Calculated properties

We ran r2SCAN+U on Pu<sub>2</sub>ClF<sub>4</sub> [R-3m] and found that its volume is 17 Å³/atom.
We ran r2SCAN+rVV10 on C<sub>11</sub>H<sub>13</sub>N<sub>2</sub>O<sub>5</sub>PZn [P2<sub>1</sub>] and found that its electron density of states mass is 7.7 m_e, its effective density of conduction states at 300 K is 5.3e+20 per cm³, its distance to the next conduction band is 0.00 eV, its hole mass is 5.7 m_e, its hole density of states mass is 9.5 m_e and its effective density of valence states at 300 K is 7.4e+20 per cm³.
When La<sub>4</sub>Sb<sub>2</sub>N [I4/mmm] is calculated with r2SCAN+rVV10, the interband ε2 (3 eV) is 7.7 and the interband ε2 (5 eV) is 8.6.
When Ca₂YbSb₂ [P-3m1] is calculated with r2SCAN+rVV10, the volume is 33 Å³/atom.
When C10H28N32O8 [P-1] is calculated with r2SCAN+rVV10, the calculated band gap is 2.5 eV.
When La2MgIr2Al [Ibam] is calculated with DFT-r2SCAN, the elastic constant (C44) is 29.5 GPa, the elastic constant (C55) is 31.7 GPa and the elastic constant (C66) is 31.0 GPa.
When Sc<sub>3</sub>Ru<sub>2</sub>Pt [P-3m1] is calculated with DFT-r2SCAN, the states at Fermi level with spin-orbit coupling is 0.42 per eV per atom and the cohesive energy with spin-orbit coupling is 5.79 eV/atom.
When OsO2 [Pa-3] is calculated with DFT-r2SCAN, the nearest neighbours (Os–O) is 2.00 Å.
We ran DFT-r2SCAN on Rb<sub>8</sub>Au<sub>3</sub>O<sub>2</sub> [P-1] and found that its states at Fermi level with spin-orbit coupling is 0.22 per eV per atom.
We ran r2SCAN+rVV10 on Zr<sub>2</sub>TiS<sub>6</sub> [C2/m] and found that its elastic constant (C46) is 21.3 GPa.
We ran DFT-r2SCAN on Ca3Ag8 [Im-3m] and found that its bulk modulus is 56 GPa.
We ran r2SCAN+rVV10 on C<sub>16</sub>H<sub>14</sub>K<sub>2</sub>N<sub>6</sub>O<sub>5</sub> [C2] and found that its elastic constant (C11) is 29.7 GPa, its elastic constant (C12) is 11.2 GPa, its elastic constant (C13) is 10.1 GPa, its elastic constant (C22) is 25.0 GPa, its elastic constant (C23) is 16.0 GPa and its elastic constant (C33) is 19.7 GPa.
When K<sub>3</sub>In(IO<sub>3</sub>)<sub>6</sub> [P-1] is calculated with DFT-r2SCAN, the nearest neighbours (I–O) is 1.79 Å, the nearest neighbours (In–O) is 2.14 Å and the nearest neighbours (K–O) is 2.69 Å.
When K3Ag2MgF9 [P4/mmm] is calculated with DFT-r2SCAN, the electrons per atom (filled shells, K 3p) is 6.0, the band centre from the Fermi level (filled shells, K 3p) is -12.23 eV, the electrons per atom (filled shells, Ag 4d) is 9.3, the band centre from the Fermi level (filled shells, Ag 4d) is -2.95 eV, the electrons per atom (filled shells, F 2p) is 5.7 and the band centre from the Fermi level (filled shells, F 2p) is -3.78 eV.
We ran DFT-r2SCAN on Ni<sub>3</sub>AuSi<sub>6</sub> [R-3m] and found that its mean interband ε2 from 800 to 2500 nm is 15.
We ran DFT-r2SCAN on Cu3Mg(OH)6Cl2 [R-3m] and found that its mean electron effective mass is 42.00 m_e.
When HfPtAl [P-62m] is calculated with DFT-r2SCAN, the volume is 17 Å³/atom.
We ran r2SCAN+rVV10 shifted to the HSE06 gap on C<sub>12</sub>H<sub>10</sub>Ho<sub>2</sub>O<sub>16</sub> [P-1] and found that its refractive index at long wavelengths is 1.73, its electronic permittivity is 2.99, its refractive index at 589 nm is 1.76, its birefringence at long wavelengths is 0.192, its birefringence at 589 nm is 0.217 and its Abbe number is 31.
When ZrMnPd<sub>6</sub> [P4/mmm] is calculated with DFT-r2SCAN, the resistivity times mean free path along worst axis is 20.5 ×10⁻¹⁶ Ω m².
We ran DFT-r2SCAN on Sc<sub>4</sub>NiCu<sub>2</sub>Ga [R-3m] and found that its resistivity times mean free path along worst axis is 12.1 ×10⁻¹⁶ Ω m².
When C<sub>11</sub>H<sub>11</sub>N<sub>5</sub>O<sub>7</sub> [P-1] is calculated with r2SCAN+rVV10, the nearest neighbours (C–H) is 1.08 Å, the nearest neighbours (O–N) is 1.22 Å, the nearest neighbours (C–O) is 1.23 Å, the nearest neighbours (C–N) is 1.33 Å and the nearest neighbours (C–C) is 1.36 Å.
We ran r2SCAN+U+rVV10 on SrMn<sub>5</sub>Cl<sub>12</sub> [C2/m] and found that its hole mass within layers is 5.5 m_e, its hole density of states mass is 6.2 m_e, its effective density of valence states at 300 K is 3.9e+20 per cm³, its distance to the next valence band of its spin is 0.00 eV and its distance to the valence top of the other spin is 0.15 eV.
When Ce<sub>3</sub>CmZr<sub>4</sub>O<sub>14</sub> [R-3m] is calculated with r2SCAN+U, the distance to the next valence band of its spin is 0.00 eV and the distance to the valence top of the other spin is 2.65 eV.
When Cs2Cu3FeF12 [P1] is calculated with r2SCAN+U, the nearest neighbours (Cu–F) is 1.88 Å, the nearest neighbours (Fe–F) is 1.91 Å and the nearest neighbours (Cs–F) is 3.04 Å.
We ran r2SCAN+rVV10 on LiLaSb<sub>2</sub> [P4/nmm] and found that its unscreened plasma energy of free electrons is 3.92 eV, its least unscreened plasma energy over polarisations is 0.65 eV, its lowest plasmon is 13.96 eV, its sunlight absorbed by an opaque piece is 52 %, its daylight through a 10 nm film is 39 % and its width of hyperbolic range is 0.97 eV.
We ran DFT-r2SCAN on YMn₉Si₂ [I4₁/amd] and found that its states at the Fermi level is 0.65 per eV per atom.
When Ag2InAl2 [P4/mbm] is calculated with DFT-r2SCAN, the plasma frequency is 6.32 eV, the rms Fermi velocity is 9.97 ×10⁵ m/s, the resistivity times mean free path is 13.0 ×10⁻¹⁶ Ω m², the lowest plasma frequency is 6.24 eV, the highest plasma frequency is 6.35 eV and the resistivity times mean free path along best axis is 12.1 ×10⁻¹⁶ Ω m².
When CsMgVO4 [P21/m] is calculated with DFT-r2SCAN, the nearest neighbours (V–O) is 1.66 Å, the nearest neighbours (Mg–O) is 1.94 Å and the nearest neighbours (Cs–O) is 2.95 Å.
We ran DFT-HSE06 on MgB12C2 [Imma] and found that its calculated band gap is 2.9 eV.
When TiCoSi [Pnma] is calculated with DFT-r2SCAN, the net magnetic moment is 0.3 μB/atom.
We ran DFT-r2SCAN on Zr2Pd2Al [C2/c] and found that its reflectance (450 nm) is 42 %, its reflectance (550 nm) is 52 %, its reflectance (633 nm) is 58 % and its reflectance (650 nm) is 59 %.
We ran DFT-r2SCAN on Sm3MnGaS7 [P63] (remark: 4f levels left out; 4f moments left out) and found that its gap slope with pressure is -16.9 meV/GPa, its calculated gap slope with log volume is 1.06 eV, its calculated least direct gap slope with log volume is 1.07 eV, its log moment slope with log volume is 0.16 and its hydrostatic bulk modulus is 62.8 GPa.